Simulation summary

When Ca2Ti2SnO8 (space group C2/m, no. 12) (+1.5% [001] uniaxial strain) is calculated with HSE06 (remark: doubtful), the effective mass of electrons is 1.93 m_e.

When Al7P4Sb3 (space group R3) (-1% biaxial strain in the (11-20) plane) is calculated with SG4 (remark: doubtful), the effective mass of electrons is 0.30 m_e.

We ran OFR2 on CdZnSi2O6 (space group P3m1) (remark: doubtful: the gap is so narrow that the bands may be inverted) and found that its effective mass of electrons is 0.20 m_e.

We ran LDA on MgMoN2 (space group P63/mmc, no. 194) and found that its effective mass of electrons is 0.60 m_e.

We ran r²SCAN on Ba4SrTe5 (space group R-3m, no. 166) and found that its effective mass of electrons is 0.38 m_e.

When Cs2TlRhCl6 (space group Fm-3m, no. 225) is calculated with rSCAN, the effective mass of electrons is 0.47 m_e.

We ran r²SCAN on LaBaO2Br (space group I4mm, no. 107) and found that its effective mass of electrons is 0.54 m_e.

We ran HSE06+D3 on C10H3Br2Cl2IN2 (space group P1, no. 1) (at 2 gigapascals) and found that its effective mass of electrons is 2.87 m_e.

We ran rVV10 on C4H4N8O2 (space group P21/c, no. 14) (-1.2% [001] uniaxial strain) and found that its effective mass of electrons is 4.35 m_e.

We ran LDA on InLiO2 (space group P63/mmc, no. 194) and found that its effective mass of electrons is 0.32 m_e.

We ran LDA on MgHgZnS3 (space group P3m1, no. 156) and found that its effective mass of electrons is 0.14 m_e.

We ran r2SCAN-L on YHI2 (space group P63/mmc, no. 194) and found that its effective mass of electrons is 0.83 m_e.

We ran PBEsol on Ba2La2O5 (space group P21/c, no. 14) (biaxial ε∥ = -0.75%, (001) plane) (remark: doubtful) and found that its effective mass of electrons is 1.52 m_e.

We ran rVV10 on C6H11NSe5 (space group P1, no. 1) (remark: doubtful) and found that its effective mass of electrons is 1.78 m_e.

We ran r²SCAN on rhombohedral Lu6MoO12 (remark: doubtful) and found that its effective mass of electrons is 2.98 m_e.

When Pb2CdBeS4 (space group P3m1, no. 156) is calculated with HSE06, the effective mass of electrons is 0.90 m_e.

We ran r²SCAN on C2N4O4Se3 (space group C2/c, no. 15) and found that its effective mass of electrons is 2.10 m_e.

When Ca3Nb2O8 (space group R-3m, no. 166) is calculated with PBEsol, the effective mass of electrons is 0.46 m_e.

When gamma-Bi2Sn2O7 is calculated with r²SCAN, the effective mass of electrons is 0.39 m_e.

We ran GLLB-SC on Cd6TiO8 (space group Fm-3m, no. 225) (at 4 gigapascals) (remark: doubtful: the differences between the cells may be largely numerical noise or rounding) and found that its effective mass of electrons is 0.26 m_e.

We ran LDA on C7H8N4Te (space group P21) (remark: doubtful) and found that its effective mass of electrons is 5.48 m_e.

We ran r²SCAN on MgHg3S4 (space group R3m, no. 160) and found that its effective mass of electrons is 0.06 m_e.

When Pb5CdSeTe5 (space group P3m1, no. 156) (biaxial ε∥ = -2.4%, (0001) plane) is calculated with SCAN+rVV10, the effective mass of electrons is 0.19 m_e.

We ran GFN1-xTB (tight binding) on 21R-SiC (space group R3m, no. 160) (at 4 gigapascals) and found that its effective mass of electrons is 0.58 m_e. Experimentally, SiC (alpha, wurtzite, P63mc) at ambient pressure has an electron mass of 0.6 m_e (300 K).

We ran PBEsol on NaCuMnSe2 (space group Cm, no. 8) (biaxial ε∥ = +1.6%, (001) plane) and found that its effective mass of electrons is 0.17 m_e.

When CdBe2HgSe4 (space group I-42m) is calculated with TPSS, the effective mass of electrons is 0.13 m_e.

We ran HSE06 on Sr2AsBr (space group R-3m, no. 166) and found that its effective mass of electrons is 0.26 m_e.

We ran r2SCAN-L on K2AcBiSe4 (space group P2/m, no. 10) (remark: doubtful) and found that its effective mass of electrons is 0.34 m_e.

When InGa2TeSe2 (space group P3m1) is calculated with r2SCAN+D3(BJ), the effective mass of electrons is 0.13 m_e.

We ran r²SCAN on GaAl6BN8 (space group P3m1) and found that its effective mass of electrons is 0.33 m_e.

When Rb2CsNbO4 (space group I-42m, no. 121) (+4.5% shear deformation between [001] and [100]) is calculated with r²SCAN, the effective mass of electrons is 0.53 m_e.

We ran r²SCAN on Y2GeO5 (space group C2/c) and found that its effective mass of electrons is 0.47 m_e.